{"formula": "PtNi₅", "sg": "P-62m, hexagonal", "xc": "r²SCAN", "magnetic moment [μB per atom]": 0.69}
{"formula": "HfSrP₂", "sg": "R3m, rhombohedral", "xc": "r²SCAN", "mean Bader basin volume (Sr) [Å³]": 19.3, "mean Bader basin volume (Hf) [Å³]": 13.7, "mean Bader basin volume (P) [Å³]": 29.5}
{"formula": "UZn₂KCl₈", "sg": "R-3, rhombohedral", "xc": "r²SCAN+U", "electron density of states mass [m_e]": 3.5, "effective density of conduction states at 300 K [per cm³]": 1.7e+20, "distance to the next conduction band of its spin [eV]": 0.03, "distance to the conduction bottom of the other spin [eV]": 0.41, "hole density of states mass [m_e]": 29, "effective density of valence states at 300 K [per cm³]": 3.9e+21}
{"formula": "GdRb₃Br₂Cl₄", "sg": "C2, monoclinic", "xc": "r²SCAN+rVV10", "nearest neighbours (Gd–Cl) [Å]": 2.67, "nearest neighbours (Gd–Br) [Å]": 2.85, "nearest neighbours (Rb–Cl) [Å]": 3.21}
{"formula": "C4H8Br2O2Zn", "sg": "P21/c", "xc": "r²SCAN with spin–orbit coupling", "valence spin splitting [meV]": 0.00, "valence spin splitting coefficient α [eV Å]": 0.00, "conduction spin splitting [meV]": 0.00, "conduction spin splitting coefficient α [eV Å]": 0.00}
{"formula": "ZnSc₆As₂", "sg": "P-62m, hexagonal", "xc": "r²SCAN", "electrons per atom (filled shells, As 4p)": 4.1, "band centre from the Fermi level (filled shells, As 4p) [eV]": -3.66}
{"formula": "Ni₂Ca₃Ge₇", "sg": "Cmmm, orthorhombic", "xc": "r²SCAN", "formation energy [eV per atom]": -0.45}
{"formula": "C₈H₁₀Br₂MnN₄O₂", "sg": "C2/c, monoclinic", "xc": "r²SCAN+rVV10", "energy above hull [meV/atom]": 198, "cohesive energy [eV/atom]": 4.66, "density [g/cm³]": 2.26}
{"formula": "L10 PtPd", "xc": "r²SCAN", "states at the Fermi level per eV per atom of its element (Pd 4d)": 1.49, "states at the Fermi level per eV per atom of its element (Pt 5d)": 1.61}
{"formula": "Li5Ni3Sn2O10", "sg": "P-1", "xc": "r²SCAN+U", "energy above hull [meV/atom]": 20, "density [g/cm³]": 5.35, "formation energy with spin-orbit coupling [eV/atom]": -1.808}
{"formula": "BaOHF", "sg": "Pmn2₁, orthorhombic", "xc": "HSE06", "theoretical least direct gap [eV]": 6.25, "theoretical band gap with spin-orbit coupling [eV]": 6.06}
{"formula": "NbWAl6", "sg": "P4/mmm", "xc": "r²SCAN", "absorption of a small sphere in water (400 to 700 nm) [μm²/μm³]": 5.8, "absorption of a small sphere in water (700 to 1350 nm) [μm²/μm³]": 3.4}